Calculated properties

Q: What does r2SCAN give for InP (F-43m) with Y on 3.12% of the In sites (6.1×10²⁰ cm⁻³) (periodic array of neutral dopants, at the undoped r2SCAN+rVV10 lattice) (remark: not checked against measurements)?
A: The mean Δa/a$_0$ (free cell) is 0.225 %, the fractional lattice constant change divided by dopant number density is 3.66 Å^3 and the calculated strain-only band gap change ΔE$_g$ on doping is -0.039 eV.

Q: What does r2SCAN+rVV10//rev-vdW-DF2 give for the elementary step CH$_3$CCHCCH$_2$* → CH$_2$CCHCCH$_2$* + H* on the Al-terminated (100) surface of RuAl at a preadsorbed Al coverage of 7.4 nm⁻² (lateral cell area: 1.07 nm²) (remark: not checked against measurements)?
A: The reaction energy with each species adsorbed separately is -0.28 eV.

Q: What does r2SCAN ΔSCF give for a Ga atom (neighbours O at 1.84, 1.85 and 1.86 Å; H at 1.67 Å; nearest metal Zn at 2.94 Å; 1.67 Å from the defect) at an O vacancy holding one H (charge +1; as H on metal; the missing O was bonded to 3 Ga; nearest metals Ga at 1.7 Å, Ga at 1.9 Å, Ga at 2.4 Å, Ga at 3.6 Å and Ga at 3.8 Å) in In-Ga-Zn oxide (amorphous, 1:4:1 metal atomic ratio) (remark: not checked against measurements; a learned potential made the glass; without the cell's charged background, about 0.2 eV higher per unit of positive charge)?
A: The Ga 2p XPS binding energy shift vs. the mean over Ga atoms in the defect-free film is 0.36 eV.

Q: What does r2SCAN give for an O atom (bonded to 1 Ga and 3 Zn; 3.10 Å from the defect) at an O vacancy holding two H (charge +2; as one H on metal and a hydroxyl; the missing O was bonded to 2 Ga and 1 Zn; nearest metals Ga at 1.8 Å, Ga at 1.9 Å, Zn at 3.2 Å, Ga at 3.4 Å and Ga at 3.5 Å) in a-GaZnO (Ga:Zn = 2:1) (remark: such values missed their lab check; a learned potential made the glass)?
A: The C_Q (e²qQ/h) of ¹⁷O is 3.48 MHz and the asymmetry parameter of the nuclear quadrupole interaction is 0.70.